Computed values

According to rev-vdW-DF2, Al(iPr-amd) adsorbed on Al/Cu-terminated θ-CuAl2(101) (iPr-amd: N,N'-diisopropylacetamidinate) (remark: this method missed its lab check) has an energy of formation from Al(s), CH<sub>4</sub>(g), NH<sub>3</sub>(g) and H<sub>2</sub>(g) of 5.00 eV.
According to HISS, O interstitial in amorphous Ga-Zn-O (Ga:Zn = 2:1) (mean over sites, Fermi level at the conduction band minimum, against ½O2) (remark: a learned potential made the glass; not checked against measurements, and a related check on crystals missed) has a defect formation energy E^f[X^q] for q = 0 of 1.06 eV and a defect formation energy E^f[X^q] for q = -2 of -2.98 eV.
At the r2SCAN+rVV10//rev-vdW-DF2 level, AlHI adspecies on the Al termination of NiAl(100) (remark: the same calculation in rev-vdW-DF2 missed its lab check; some starts fell apart, so it may be short-lived) shows a ΔE<sub>f</sub> vs. Al(s) and HI(g) of -2.62 eV.
At the optB88-vdW//rev-vdW-DF2 level, NH<sub>2</sub> adsorbed on CO-precovered Ru(0001) with 9.8 CO per nm² (1.02 nm² cell) (remark: the same calculation in rev-vdW-DF2 missed its lab check on clean surfaces) shows an energy of formation from NH<sub>3</sub>(g) and H<sub>2</sub>(g) of -0.72 eV and a coverage-induced change in adsorption energy from the clean surface (positive if weaker) of 0.02 eV.
At the RPBE//rev-vdW-DF2 level, H adatom on Rh(111) with 1.9 MeCp per nm² preadsorbed (1.57 nm² cell) (remark: the same calculation in rev-vdW-DF2 missed its lab check on clean surfaces) shows a formation energy w.r.t. H<sub>2</sub> gas of -0.26 eV.
At the RPBE//rev-vdW-DF2 level, TiO(CH<sub>3</sub>CH(CH<sub>3</sub>)O)3/TiN(100) (N/Ti-terminated) (remark: the same calculation in rev-vdW-DF2 missed its lab check) shows an energy of formation from Ti(s), CH<sub>4</sub>(g), H<sub>2</sub>O(g) and H<sub>2</sub>(g) of 2.97 eV.
At the HISS level, C on Si's site near the interface of nitrided SiO2 on the polar faces of 4H-SiC (1.1 Å into the 4H-SiC from interface 2, the C face, (000-1), of 4H-SiC against nitrided SiO2, at a site bonded to 2 C + 2 N, Fermi level at the VBM of 4H-SiC, against graphite and Si) (remark: one site in one model; its depth differs with its charge; not checked against measurements) shows an E^f (q = -4) of 19.00 eV.
At the HSE06 level, a Ga vacancy near the Al<sub>2</sub>SiO<sub>5</sub>/GaN(0001) interface (4.1 Å into the GaN from interface 2, the N face, (000-1), of GaN against Al2SiO5, at a site bonded to 4 N, Fermi level at the VBM of GaN, against α-Ga) (remark: one site in one model; includes a wider rearrangement of the stack; an unsure charge correction; a hybrid's energy for a metal is a doubtful reference; not checked against measurements) shows an E^f (q = +4) of 3.94 eV.
According to HSE06, interstitial O near the SiO<sub>2</sub>/GaN interfaces on both polar faces (5.1 Å into the GaN from interface 2, the N face, (000-1), of GaN against SiO2, bonded to 4 Ga at charge +2, bonded to 3 Ga at charge -2, Fermi level at the VBM of GaN, against O2 molecules) (remark: one site in one model; not checked against measurements) has an E^f (q = 0) of 1.72 eV, an E^f (q = -1) of 5.22 eV and an E^f (q = -2) of 7.43 eV.
According to DD-PBE0, interstitial F in amorphous Ga-Zn oxide (Ga:Zn = 5:1) (at a site where it rests at charge -1 as a fluoride ion, with F bonded to Ga at 1.96 Å, Zn at 2.23 Å, Fermi level at the conduction band minimum, against ½F2) (remark: a learned potential made the glass; not checked against measurements; one site in one model) has a defect formation energy E^f[X^q] for q = -1 of -4.32 eV.
According to HSE06, oxygen vacancy in amorphous mixed Sn–Zn oxide, metal ratio Sn:Zn = 1:1 (mean over 3 sites with 2 Sn + 2 Zn around the O site, Fermi level at the conduction band minimum, against ½O2) (remark: a learned potential made the glass; not checked against measurements; some of its traps are shallow in r2SCAN, and may ionise in a larger cell) has a defect formation energy E^f[X^q] for q = 0 of 3.60 eV.
At the HSE06 level, an Al vacancy near the interface of SiO<sub>2</sub> on the polar faces of Al<sub>0.25</sub>Ga<sub>0.75</sub>N (1.4 Å into the Al0.25Ga0.75N from interface 2, the N face, (000-1), of Al0.25Ga0.75N against SiO2, at a site bonded to 4 N, Fermi level at the VBM of Al0.25Ga0.75N, against fcc Al) (remark: one site in one model; a hybrid's energy for a metal is a doubtful reference; not checked against measurements) shows an E^f (q = -1) of 10.78 eV, an E^f (q = -2) of 12.89 eV and an E^f (q = -3) of 15.88 eV.
According to r2SCAN, Ga-vacancy defect near the interface of a pseudomorphically strained In<sub>0.5</sub>Ga<sub>0.5</sub>As epilayer on InP(001) (2.3 Å into the In0.5Ga0.5As from interface 1, at a site bonded to 4 As, Fermi level at the VBM of In0.5Ga0.5As, against α-Ga) (remark: one site in one model; not checked against measurements) has an E^f (q = -2) of 3.61 eV and an E^f (q = -3) of 4.03 eV.
At the RPBE//rev-vdW-DF2 level, CH<sub>3</sub>O adsorbed on F-precovered Ir(211) with 12.8 F atoms per nm² (1.09 nm² cell) (remark: the same calculation in rev-vdW-DF2 missed its lab check on clean surfaces; the layer rearranges into a higher form than its reference, and a lower one may exist) shows a formation energy referenced to gas-phase CH<sub>4</sub>, H<sub>2</sub>O and H<sub>2</sub> of 2.05 eV and a coverage-induced change in adsorption energy from the clean surface (positive if weaker) of 1.07 eV.
At the HISS level, interstitial oxygen near the interface between amorphous Al<sub>2</sub>O<sub>3</sub> and the underlying amorphous InGaZnO<sub>4</sub> (1.5 Å into the amorphous InGaZnO4 from interface 2, bonded to 1 In + 2 O at charge +2, bonded to 1 Al + 1 Ga + 1 In + 1 Zn at charge -2, Fermi level at the VBM of amorphous InGaZnO4, against O2 molecules) (remark: one site in one model; not converged with the cell's size; not checked against measurements) shows an E^f (q = +2) of -2.49 eV.
At the HISS level, interstitial O near the interface of amorphous Al2O3 on amorphous In3GaZn2O8 (3.6 Å into the amorphous Al2O3 from interface 1, bonded to 1 Al + 1 In + 1 O at charge +1, bonded to 3 Al at charge -2, Fermi level at the VBM of amorphous In3GaZn2O8, against O2 molecules) (remark: one site in one model; its depth differs with its charge; not checked against measurements) shows an E^f (q = +1) of 0.02 eV.